First-principles data

* monoclinic Cs2GeW3O12 (space group C2, #5): r²SCAN nearest-neighbour W–O distance 1.81 angstrom, nearest-neighbour Ge–O distance 1.88 angstrom, nearest-neighbour Cs–O distance 3.09 angstrom
* tetragonal Ce2Ni3PtSi4 (cerium nickel platinum silicide) (space group P-4m2, #115): r²SCAN nearest-neighbour Ni–Si distance 2.33 angstrom, nearest-neighbour Pt–Si distance 2.42 angstrom, nearest-neighbour Ce–Si distance 3.08 angstrom